ruthenium dioxide (space group P4_2/mnm, No. 136) (rutile-type structure, shear on (010) along [001], other stresses relaxed) was studied in DFT (PBEsol), where its true stress in shear at 21% strain equals 23.5 GPa, its true stress in shear at 24.5% strain equals 26.7 GPa and its true stress in shear at 25.5% strain equals 27.6 GPa.
The Be-Ge pair (Be_{Al}–Ge_{Al}) in wurtzite aluminum nitride (charge +1, spin 1/2, about C1 symmetry, nucleus: N with 4 Al at 1.89 to 1.90 Å, 2.89 Å from the atom with the most spin) was studied in HSE06 hybrid DFT, where its isotropic hyperfine parameter A_iso of ¹⁴N equals 3.50 MHz, its dipolar hyperfine coupling T of ¹⁴N (A∥ = A_iso + 2T) equals 2.58 MHz, its e²Qq/h (¹⁴N) equals 0.22 MHz, its asymmetry parameter η equals 0.46, its site spin magnetisation (Voronoi-cell integration) equals 0.044 electrons and its net s-electron spin within the atom's projector augmented-wave sphere equals 0.002 electrons.
Within HSE06 hybrid DFT, substitutional Br on the P site in cubic boron phosphide is found to have a ZPL energy for electron capture by the +2 charge state of 1.03 eV.
Within LDA on r2SCAN+rVV10 geometries, a free-standing HfO2 slab (parent phase: monoclinic P21/c, orientation: (001), cation layers: 6) (2×1, bare, 2 Sm for Hf and 1 O vacancy per cell (53 Å²), dopants in the cation layer just beneath the outermost one) (remark: the same calculation in r2SCAN+rVV10 missed its lab check; includes a move of the O vacancy to the surface; the doped film is only metastable with the dopants in the middle) is found to have a samarium segregation energy relative to the mid-slab position, negative values favorable of -0.532 eV per Sm.
Within DFT (PBEsol), one adsorbed Co atom on a (111)-oriented Au substrate compressed by 1.5% along both in-plane directions (remark: not checked against measurements) is found to have a lowest-barrier direction's hop activation energy of 0.116 eV.
The C-Ti pair (C_{O}–Ti_{Zr}) in m-zirconia (charge +1, spin 1/2, on the O site with 3 Zr at a mean 2.09 Å, about C1 symmetry, nucleus: Zr with 7 O at 2.03 to 2.38 Å, 3.16 Å from the atom with the most spin) was studied in r2SCAN on HSE06 geometries (remark: hardly checked against measurements for such a metal; this charge is never the stable one; the isotropic part is numerically unsure by about 3 MHz; the isotropic part lacks core polarization; in a test radical the isotropic part was over 25% off the all-electron value), where its ⁹¹Zr isotropic hyperfine coupling constant equals -9.38 MHz.
Within ωB97X-D3(BJ), the bimolecular gas-phase exchange SiH2I2 + BBr3 → SiHBrI2 + BHBr2 is found to have a ΔS of reaction at 1 bar and 298 K of 13.1 J/(mol K) and a zero-point energy correction to the reaction enthalpy of 2.5 kJ/mol.
Si (Fd-3m) with Be on 0.781% of the Si sites (3.9×10²⁰ cm⁻³) (periodic array of neutral dopants, at the undoped r2SCAN lattice, no spin-orbit coupling) was studied in HSE06 on r2SCAN geometries (remark: not checked against measurements), where its VBM position above EF equals 0.216 eV and its depth of EF below the CB edge equals 1.229 eV.